DFT results

Crystal & Space group & Theory & Longitudinal wave speed cL in a polycrystal [km/s] & Aggregate shear-wave velocity VS [km/s] & Debye temperature from elastic constants [K] \\
\hline
BaMgTeSe & Pm & DFT-PBEsol & 3.625 & 1.939 & 207.8 \\
Ca₂Li₃Ga & Cm, no. 8 & DFT-PBEsol & 4.471 & 2.518 & 289.0 \\